DFT results

compound  symmetry  system  functional  surface energy [J/m^2]
La<sub>3</sub>Mg (1 1 1) surface  Pm-3m, No. 221  -  PBE  0.73
ThRh<sub>2</sub>Si<sub>2</sub> (1 1 2) surface  I4/mmm, No. 139  -  r2SCAN  1.76
LiIrAl2  Fm-3m  (111) surface, another cut  PBE  1.25
LuTeBr (0 0 1) surface  C2/m, No. 12  -  r2SCAN+D4  0.06